With r2SCAN, we obtain for B4N2PAs (space group P3m1, trigonal) (+1.5% shear, axes [11-20] and [0001]) a density of states within about 0.2 eV of the Fermi energy of 0.041 states/eV per atom, a strain energy per atom of 0.983 meV atom⁻¹ and a tangential stress of 2.270 GPa.
Calculations on Al2NP (space group P3m1, trigonal) with HSE06 yield an enthalpy of formation of -0.8 eV atom⁻¹.
Calculations on Y3GaSe2 (space group Immm) with HSE06 yield a K0 of 72 GPa.
Calculations on ordered SiSbTe0.5Se2.5 (space group P1, triclinic) with HSE06+D3(BJ) yield a theoretical minimum direct band gap of 0.870 eV.